DFT results

Q: What does r²SCAN give for Nb2CoRh5 in Amm2?
A: The volume per atom is 14.2 Å³/atom.

Task: estimate the r²SCAN result for tetragonal YPt9Sn2 in #123.
Answer: volume per atom 16.6 Å³/atom

Q: What does r²SCAN give for BaAgCr2O8 in P-1?
A: The volume per atom is 14.2 Å³/atom.

Q: What does r²SCAN+rVV10 give for La4IrAsTe2 in P2/m?
A: The volume per atom is 31.2 Å³/atom.

Task: estimate the r²SCAN+rVV10 result for cubic Cs2KRuCl6 in #225.
Answer: volume per atom 29.5 Å³/atom

Task: estimate the r²SCAN+rVV10 result for tetragonal LiBa2Pd4Bi3 in #115.
Answer: volume per atom 24.9 Å³/atom

Q: What does r²SCAN give for La3Co4Sn4 in C2/m?
A: The volume per atom is 23.8 Å³/atom.

Task: estimate the r²SCAN+U result for triclinic Li4V3(CO3)6 in #2.
Answer: volume per atom 9.8 Å³/atom